PBE gives Cd2Y (No. 139) a net magnetization of 0.00 μB/atom.
r2SCAN+rVV10 gives AgBiCdF6 (P-6) a formation energy of -2.30 eV atom⁻¹.
PBEsol, from the optical spectrum gives Pd2CaGe2 (No. 139) (wavelength: 633, thickness: 10) a ħω_p (Drude) of 5.40 eV.
r2SCAN gives Ni2NbScP2 (No. 11) a D_calc of 6.60 g/cm³, an energy relative to competing phases of 16 meV/atom, a cohesion energy of 5.50 eV atom⁻¹ and a density of states at the Fermi level of 0.24 per eV per atom.
r2SCAN gives NaBaLuF6 (P312) (remark: without LO-TO splitting) a highest-frequency Γ mode without LO–TO splitting of 483 cm-1.
r2SCAN+rVV10 predicts that BPH4 (No. 38) has a net magnetization of 0.00 μB/atom.
Boltzmann equation in r2SCAN predicts that CuZn2AlS4 (Pmn21) (temperature: 300) has an isotropic average of the lattice thermal conductivity at 300 K at the r2SCAN level of 10.7 W/m·K.
r2SCAN gives RhSrSi (No. 129) an electrical resistivity due to phonon scattering at 300 K along the least resistive direction of 16.58 μΩ cm, a resistivity anisotropy ρ_max/ρ_min of 1.36, a r2SCAN electron-phonon resistivity at 77 K in the Ziman approximation of 3.12 μΩ cm, a temperature coefficient of resistivity (TCR) due to electron-phonon scattering at 300 K, calculated with r2SCAN of 0.37 % per K, a Drude mean free time of electrons at 300 K from the r2SCAN functional of 20.1 fs and an intraband plasma energy at the r2SCAN level of 3.48 eV.
r2SCAN predicts that TiPN3 (No. 38) (remark: without LO-TO splitting) has a highest-frequency Γ mode without LO–TO splitting of 1100 cm-1.
r2SCAN gives Pb3Zn17S17 (P3m1) a formation energy of -0.88 eV atom⁻¹.
HSE06, on the structure from r2SCAN gives AuCN (No. 160) an ε∞ (HSE06) of 3.53.
r2SCAN gives Ni2LaSi2 (No. 139) a ρ(300 K) for 8 nm × 8 nm wire from r2SCAN of 26.9 μΩ cm.